Calculated properties

Calculations on NaBe2(BO3)F2 (Cc) (gap: HSE06, wavelength: 589, thickness: 500) with r2SCAN+rVV10 with independent particles and HSE06's gap, at long wavelengths yield a long-wavelength refractive index (IPA) of 1.38 and a Δn(ω→0) in the IPA of 0.039.
With r2SCAN with independent particles and r2SCAN's gap, at long wavelengths, we obtain for RaTeI (#100) (gap: own, wavelength: 589, thickness: 500) a long-wavelength refractive index (IPA) of 2.75 and a Δn(ω→0) in the IPA of 0.732.
With r2SCAN+rVV10 with independent particles and HSE06's gap, at long wavelengths, we obtain for TlNi$_2$S$_3$ (#166) (gap: HSE06, wavelength: 589, thickness: 500) a long-wavelength refractive index (IPA) of 3.78 and a Δn(ω→0) in the IPA of 0.419.
With r2SCAN+rVV10 with independent particles and HSE06's gap, at long wavelengths, we obtain for Cs3H(SH)2 (C2/m) (gap: HSE06, wavelength: 589, thickness: 500) a long-wavelength refractive index (IPA) of 1.82 and a Δn(ω→0) in the IPA of 0.094.
With r2SCAN+rVV10 with independent particles and HSE06's gap, at long wavelengths, we obtain for Li$_{11}$Si$_6$As$_5$Te$_{22}$ (#1) (gap: HSE06, wavelength: 589, thickness: 30) a long-wavelength refractive index (IPA) of 3.49 and a Δn(ω→0) in the IPA of 0.346.
Calculations on K$_2$NaCu$_3$As$_2$ (#160) (gap: HSE06, wavelength: 589, thickness: 500) with r2SCAN with independent particles and HSE06's gap, at long wavelengths yield a long-wavelength refractive index (IPA) of 2.81 and a Δn(ω→0) in the IPA of 0.262.
Calculations on BaThTe$_4$ (#4) (gap: G0W0, wavelength: 1064, thickness: 500) with r2SCAN+rVV10 with independent particles and G0W0's gap, at long wavelengths yield a long-wavelength refractive index (IPA) of 4.50 and a Δn(ω→0) in the IPA of 2.271.
Calculations on NbOCl$_2$ (#5) (gap: HSE06, wavelength: 420, thickness: 500) with r2SCAN+rVV10 with independent particles and HSE06's gap, at long wavelengths yield a long-wavelength refractive index (IPA) of 2.27 and a Δn(ω→0) in the IPA of 0.483.